Computed values

Within r²SCAN + SOC, conduction electrons in ZnAl2Se2S2 (C2) is found to have a peak relaxation-time-normalized power factor at 300 K of 8.1 ×10¹⁰ W/(m K² s), a peak relaxation-time-normalized power factor at 600 K of 29 ×10¹⁰ W/(m K² s) and a peak relaxation-time-normalized power factor at 900 K of 57 ×10¹⁰ W/(m K² s).